According to rSCAN, CdZn2SeTe2 (space group I-4m2) (remark: doubtful: it includes the strain energy of another functional's geometry) has an energy of formation of -0.61 eV/atom.
At the DFT-LDA level, TiMoN (space group R3m) shows an energy of formation of -1.07 eV/atom.
According to DFT-LDA, ilmenite-type CdGeO3 has an energy of formation of -1.77 eV/atom.
At the PET-OMAD-S (machine-learned potential) level, Sr4TeS3 (space group Pm-3m) shows an energy of formation of -2.01 eV/atom.